First-principles data

Crystal	Symmetry	System	Method	Remark	E_form [eV]
Ba2IrO6	P63mc	neutral Ir vacancy, 54-atom cell, from the pure elements	OFR2	doubtful: it includes the strain energy of another functional's geometry	9.18
La4SbSe2S	Imma	neutral La vacancy (next to 2 S, 1 Sb and 3 Se), 32-atom cell, from the pure elements	PBEsol	-	2.83
Tl2MnSnTe4	I-42m, No. 121	V_Mn^{0} center, 32 atoms per supercell, pure elements as reference	r2SCAN+rVV10	not the ground state	2.56
Ca2CdAs2	Cmc21, No. 36	V_Ca^{0} center (5-fold site), 30 atoms per supercell, pure elements as reference	HSE06	doubtful: it includes the strain energy of another functional's geometry	4.79
K4Ag2SbBi	Amm2, No. 38	V_Sb^{0} center, 32 atoms per supercell, pure elements as reference	LDA	doubtful: it includes the strain energy of another functional's geometry	2.91
TaRuSi	Pnma, No. 62	V_Ta^{0} center, 24 atoms per supercell, pure elements as reference	PET-OMAD-S (machine-learned potential)	-	3.57
Ca6GeO8	Fm-3m, No. 225	O_i^{0} center, 30 atoms per supercell, pure elements as reference	LDA	doubtful: it includes the strain energy of another functional's geometry	0.03
LaBi2O4I	P4/mmm, No. 123	V_I^{0} center, 32 atoms per supercell, pure elements as reference	HSE06	doubtful: it includes the strain energy of another functional's geometry	2.30